Compound  Method  Formation enthalpy [eV atom⁻¹]  experiment
rock-salt lanthanum phosphide  r2SCAN+rVV10  -1.82  formation enthalpy = -72.2 kcal/mol (NaCl type)